Sc₄C₂F₃, sheet | DFT-r2SCAN | length of lattice vector a: 3.284 angstrom | thickness between the outermost atoms: 10.29 angstrom
monoclinic MgCd₃Hg₃Te₇ (#8), neutral tellurium on the mercury site (site 3 of 3), periodic cell with 42 atoms | DFT-PBEsol | calculated widest DOS gap near the Fermi level EF: 0.272 eV | calculated E_gap (HOMO-LUMO): 0.272 eV